First-principles data

At the r2SCAN level, the (10-11) face of Rb4Ba6Ni5Ir5O30 (space group R-3m) shows a specific surface energy of 0.69 J m-2.
At the r2SCAN+rVV10 level, the (001) surface of CrSeBr (space group Pmmn) shows a specific surface energy of 0.13 J m-2.
At the r2SCAN level, the (10-10) face of TiTa2Co9 (space group P-3m1) shows a specific surface energy of 2.73 J m-2.
At the r2SCAN level, the (100) face of MgNi3Pd4 (space group P4/mmm) shows a specific surface energy of 1.75 J m-2.
At the r2SCAN level, the (051) face of MoOs8Ir (space group Amm2) shows a specific surface energy of 3.51 J m-2.
According to r2SCAN+rVV10, the (017) face of La2Th3 (space group Immm) has a specific surface energy of 1.10 J m-2.
At the r2SCAN+rVV10 level, the (101) face of BaGeBi2 (space group I-42d) shows a specific surface energy of 0.42 J m-2.
According to r2SCAN, the (11-23) face of ordered Zr0.5Ti0.5Mn2 (space group R3m) has a specific surface energy of 1.94 J m-2.
According to r2SCAN, the (031) face of RbPO3 (space group Immm) has a specific surface energy of 0.16 J m-2.
According to r2SCAN, the (10-14) surface of Nb3V2Mn7 (space group R3m) has a specific surface energy of 2.43 J m-2.